DFT results

* NbPtSe2Te2, sheet: r²SCAN (remark: doubtful) work function 4.49 eV
* Pb₂CGe in R3m, #160, (112̄0) slab, 4.0 Å film: r²SCAN computed smallest direct gap 0.642 eV
* VRh2Ga in I4/mmm, neutral Ga-on-V antisite, 32-atom cell, from the pure elements: BLYP (remark: doubtful: it includes the strain energy of another functional's geometry) defect formation energy 0.39 eV
* AlB2-type HfB₂, cadmium on the hafnium site, 1 in 8: HSE06 substitution energy 6.17 eV
* CoIr₉Ru₂ in P4/mmm, #123: vdW-DF2 density of states within about 0.4 eV of the Fermi level 0.978 states/eV per atom
* Ba4Sr3MgSi4 in Pm: PBEsol+D3(BJ) (remark: doubtful: it includes the strain energy of another functional's geometry) energy of mixing from BaSrSi and BaMgSi in the Pnma structure 17.15 meV/atom
* CaGa4O7 in C2/c, P substituting for O (site 1 of 4), 1 in 14: MACE-MPA-0 (machine-learned potential) substitution energy 5.19 eV
* AlB2-type TaB₂, (112̄0) slab, 4.6 Å film: r²SCAN mean distance to the nearest neighbour 1.980 Å, distance between the film's outermost nuclei 3.092 Å, shortest distance between two atoms 1.758 Å